Simulation summary

According to r2SCAN+rVV10, polar orthorhombic (Pca21) ZrO2 with La on 6.25% of the cation sites, Ce on 3.12% of the cation sites and compensating vacancies on 1.56% of the O sites (stress-free, one quasi-random Zr29La2CeO63 cell) (remark: not checked against measurements) has a mean optical permittivity of 5.07.
According to HSE06 hybrid DFT, tetragonal (P42/nmc) ZrO2 with Al on 6.25% of the cation sites, Sc on 6.25% of the cation sites and compensating vacancies on 3.12% of the O sites (stress-free, one quasi-random Zr28Al2Sc2O62 cell) (remark: not checked against measurements; the tetragonal cell is distorted, and is tetragonal only on average) has a mean optical permittivity of 4.55.
At the r2SCAN+rVV10 level, Ta/N co-substituted tetragonal ZrO2 of space group P42/nmc, with Ta on 12.5% of cation sites and N on 6.25% of anion sites (stress-free, one quasi-random Zr28Ta4O60N4 cell) (remark: not checked against measurements) shows a mean optical permittivity of 5.34.
At the DFT-LDA level, Ba-doped, O-deficient tetragonal HfO2 (P42/nmc) with Ba on 6.25% of cation sites and compensating vacancies on 3.12% of O sites (stress-free, one quasi-random Hf30Ba2O62 cell) (remark: not checked against measurements; the tetragonal cell is distorted, and is tetragonal only on average) shows a mean optical permittivity of 5.09.
At the DFT (PBEsol) level, polar orthorhombic (Pca21) ZrO2 with Y on 6.25% of the cation sites and Ta on 6.25% of the cation sites (stress-free, one quasi-random Zr28Y2Ta2O64 cell) (remark: not checked against measurements) shows a mean optical permittivity of 5.50.
At the HSE06 hybrid DFT level, P21/c Hf0.5Zr0.5O2 co-doped with 3.12% Y and 3.12% Sc on the cation sublattice, charge-compensated by vacancies on 1.56% of O sites (stress-free, one quasi-random Hf15Zr15YScO63 cell) (remark: not checked against measurements) shows a mean optical permittivity of 4.33.
According to r2SCAN meta-GGA, HfO2:Ge (25 cat%) in the monoclinic P21/c phase (stress-free, one quasi-random Hf24Ge8O64 cell) (remark: not checked against measurements; the monoclinic phase is strongly distorted) has a mean optical permittivity of 4.50.
According to DFT (PBEsol), HfO2 (polar orthorhombic Pca2₁) doped with Dy on 18.8% of the cation sublattice and charge-balanced by vacancies on 4.69% of O sites (stress-free, one quasi-random Hf26Dy6O61 cell) (remark: not checked against measurements; the polar phase is strongly distorted) has a mean optical permittivity of 4.95.
At the r2SCAN+rVV10 level, Hf0.25Zr0.75O2 (polar orthorhombic Pca2₁) doped with Ba on 6.25% of the cation sublattice and charge-balanced by vacancies on 3.12% of O sites (stress-free, one quasi-random Zr23Hf7Ba2O62 cell) (remark: not checked against measurements) shows a mean optical permittivity of 4.91.
At the r2SCAN+rVV10 level, ZrO2 in the monoclinic P21/c phase, Y substituting on 3.12% of cation sites and F on 1.56% of anion sites (stress-free, one quasi-random Zr31YO63F cell) (remark: not checked against measurements) shows a mean optical permittivity of 4.83.
At the HSE06 hybrid DFT level, Co-doped m-HfO2 (P21/c), 9.38 cat% Co, with 4.69% compensating O vacancies (stress-free, one quasi-random Hf29Co3O61 cell) (remark: not checked against measurements) shows a mean optical permittivity of 4.18.
At the r2SCAN+rVV10 level, polar orthorhombic (Pca21) ZrO2 with Si on 12.5% of the cation sites, with the dopants filling adjacent cation planes in turn, normal to the polar phase's a axis (stress-free, Zr28Si4O64 cell) (remark: not checked against measurements) shows a mean optical permittivity of 4.90.
According to HSE06 hybrid DFT, Hf0.5Zr0.5O2 (polar orthorhombic Pca2₁) doped with Al on 18.8% of the cation sublattice and charge-balanced by vacancies on 4.69% of O sites (stress-free, one quasi-random Hf13Zr13Al6O61 cell) (remark: not checked against measurements) has a mean optical permittivity of 4.24.
According to r2SCAN meta-GGA, Hf0.5Zr0.5O2 (polar orthorhombic Pca2₁) doped with Ba on 6.25% of the cation sublattice and charge-balanced by vacancies on 3.12% of O sites (stress-free, one quasi-random Hf15Zr15Ba2O62 cell) (remark: not checked against measurements) has a mean optical permittivity of 4.80.
At the r2SCAN+rVV10 level, In-doped, O-deficient tetragonal Hf0.5Zr0.5O2 (P42/nmc) with In on 12.5% of cation sites and compensating vacancies on 3.12% of O sites (stress-free, one quasi-random Hf14Zr14In4O62 cell) (remark: not checked against measurements; the cell is held, and may deform if free) shows a mean optical permittivity of 4.86.
At the DFT (PBEsol) level, polar o-phase ZrO2 with Ce replacing 6.25% of the cations plane by plane, in adjacent cation planes normal to its b axis (stress-free, Zr30Ce2O64 cell) (remark: not checked against measurements) shows a mean optical permittivity of 5.68.